When Mn on Ti's site in TiSi2O6 (space group C2/c) is calculated with r²SCAN with HSE06 band edges (remark: further charges may be stable), the (-/2-) CTL above the VBM is 4.59 eV and the (-/2-) CTL below the CBM is 0.63 eV.

When carbon on the oxygen site (C(O)) in PbUO8Se2 (space group Pmc2_1) (4c (0.35, 0.35, 0.61)) is calculated with HSE06 (remark: further charges may be stable), the (4+/+) CTL above the VBM is 1.47 eV, the (4+/+) CTL below the CBM is 2.08 eV, the (+/0) CTL above the VBM is 1.50 eV and the (+/0) CTL below the CBM is 2.05 eV.

When phosphorus on the silicon site (P(Si)) in chalcopyrite ZnSiAs2 (space group I-42d) is calculated with r²SCAN with HSE06 band edges, the (+/0) CTL above the VBM is 1.23 eV, the (+/0) CTL below the CBM is 0.54 eV, the (0/-) CTL above the VBM is 1.45 eV and the (0/-) CTL below the CBM is 0.32 eV.

When a missing oxygen atom (V(O)) in monoclinic Ga2CaO4 (crystallographic site 4e, x/a = 0.03, y/b = 0.53, z/c = 0.82) is calculated with HSE06 (remark: further charges may be stable), the (2+/0) CTL above the VBM is 2.77 eV and the (2+/0) CTL below the CBM is 2.12 eV.

When Mg vacancy in MgHg2Se3 (space group Imm2) is calculated with HSE06, the (4+/2+) CTL above the VBM is 0.31 eV, the (4+/2+) CTL below the CBM is 0.66 eV, the (2+/0) CTL above the VBM is 0.60 eV, the (2+/0) CTL below the CBM is 0.37 eV, the (0/2-) CTL above the VBM is 0.66 eV and the (0/2-) CTL below the CBM is 0.31 eV.

We ran HSE06 on the oxygen self-interstitial (O(i)) in M'-TaYO4 (space group P2/c) (remark: further charges may be stable) and found that its (2+/0) CTL above the VBM is 0.78 eV, its (2+/0) CTL below the CBM is 4.90 eV, its (0/2-) CTL above the VBM is 2.70 eV and its (0/2-) CTL below the CBM is 2.98 eV.

When the scandium–hydrogen complex (Sc(Ga)–H(i)) in hexagonal GaN is calculated with r2SCAN, the (+/-) CTL above the VBM is 2.16 eV.

When nitrogen on the tellurium site (N(Te)) in ordered Cd0.5Zn0.5Te (space group I-42d) is calculated with r²SCAN+rVV10 with HSE06 band edges, the (0/-) CTL above the VBM is 0.05 eV and the (0/-) CTL below the CBM is 1.83 eV.

We ran HSE06 on the boron–titanium complex (B(Si)–Ti(Hf)) in zircon-type HfSiO4 (remark: the host may rearrange around B_Si–Ti_Hf(+1); the host may rearrange around B_Si–Ti_Hf(+2)) and found that its (2+/+) CTL above the VBM is 0.16 eV and its (2+/+) CTL below the CBM is 7.08 eV.

When germanium on the arsenic site (Ge(As)) in Hg3Cu6As4S12 (space group R3) (Wyckoff site 3a, x = 0, y = 0, z = 0.31) is calculated with r²SCAN with HSE06 band edges, the (0/-) CTL above the VBM is 0.04 eV and the (0/-) CTL below the CBM is 1.21 eV.

We ran HSE06 on the hydrogen interstitial (H(i)) in InSb2S4Cl (space group C2/m) (remark: further charges may be stable) and found that its (+/-) CTL above the VBM is 1.60 eV and its (+/-) CTL below the CBM is 0.60 eV.

When a missing copper atom (V(Cu)) in CdCuAgSiS4 (space group I-4) is calculated with r²SCAN with HSE06 band edges, the (0/-) CTL above the VBM is 0.15 eV and the (0/-) CTL below the CBM is 1.97 eV.

When the aluminum–hydrogen complex (Al(Zn)–H(i)) in wurtzite ZnO is calculated with r2SCAN (remark: at or just beyond a band edge in HSE06), the (2+/0) CTL above the VBM is 1.68 eV.

We ran r²SCAN+rVV10 with HSE06 band edges on the hydrogen interstitial (H(i)) in Ni3Cs2S4 (space group P6_3/mmc) and found that its (0/-) CTL above the VBM is 2.02 eV and its (0/-) CTL below the CBM is 0.36 eV.

We ran r²SCAN with HSE06 band edges on nitrogen on the oxygen site (N(O)) in PtPd2MgO6 (space group Cmmm) (Wyckoff site 8p, x = 0.21, y = 0.37, z = 0) and found that its (0/-) CTL above the VBM is 0.23 eV and its (0/-) CTL below the CBM is 0.26 eV.

We ran HSE06 on Sn on Bi's site in BiIn3S4 (space group Cc) (remark: further charges may be stable) and found that its (3+/+) CTL above the VBM is 0.53 eV, its (3+/+) CTL below the CBM is 0.67 eV, its (+/-) CTL above the VBM is 1.16 eV and its (+/-) CTL below the CBM is 0.04 eV.

When N on O's site next to N on O's site in Si2N2O (space group Cmc21) is calculated with r2SCAN, the (2+/+) CTL above the VBM is -0.40 eV, the (+/0) CTL above the VBM is 1.13 eV and the (0/2-) CTL above the VBM is 1.89 eV.

We ran r²SCAN with HSE06 band edges on F on Se's site in Cu3Ga3SiSe8 (space group P-4) (site 4h at 0.25 0.25 0.39) and found that its (+/0) CTL above the VBM is 1.25 eV, its (+/0) CTL below the CBM is 0.74 eV, its (0/-) CTL above the VBM is 1.69 eV and its (0/-) CTL below the CBM is 0.29 eV.

When S on As's site in Sr2Zn2As3 (space group C2/m) (site 4i at 0.35 0 0.71) is calculated with r²SCAN with HSE06 band edges, the (+/0) CTL above the VBM is 0.64 eV and the (+/0) CTL below the CBM is 0.01 eV.

When carbon on the oxygen site (C(O)) in Al3O3N (space group R-3m) is calculated with r²SCAN with HSE06 band edges (remark: further charges may be stable), the (+/0) CTL above the VBM is 2.38 eV, the (+/0) CTL below the CBM is 3.48 eV, the (0/-) CTL above the VBM is 2.42 eV, the (0/-) CTL below the CBM is 3.44 eV, the (-/2-) CTL above the VBM is 4.07 eV and the (-/2-) CTL below the CBM is 1.78 eV.

We ran r²SCAN with HSE06 band edges on interstitial Se in CdZn4Se5 (space group R3m) and found that its (+/0) CTL above the VBM is 0.36 eV and its (+/0) CTL below the CBM is 1.54 eV.

When carbon on the oxygen site (C(O)) in Al2O3 (space group Pbcn) (8d: 0.15, 0.39, 0.4) is calculated with HSE06, the (4+/3+) CTL above the VBM is 2.48 eV, the (4+/3+) CTL below the CBM is 5.01 eV, the (+/0) CTL above the VBM is 3.39 eV, the (+/0) CTL below the CBM is 4.10 eV, the (0/-) CTL above the VBM is 3.44 eV and the (0/-) CTL below the CBM is 4.05 eV.

We ran HSE06 on In on Sn's site next to N on O's site in rutile SnO2 (space group P42/mnm) and found that its (3+/-) CTL above the VBM is 1.47 eV and its (3+/-) CTL below the CBM is 1.37 eV.

We ran r²SCAN with HSE06 band edges on terbium on the zinc site (Tb(Zn)) in ordered ZnSiSb0.5As1.5 (space group C2) (remark: 4f levels left out) and found that its (+/0) CTL above the VBM is 1.16 eV, its (+/0) CTL below the CBM is 0.22 eV, its (0/-) CTL above the VBM is 1.34 eV and its (0/-) CTL below the CBM is 0.04 eV.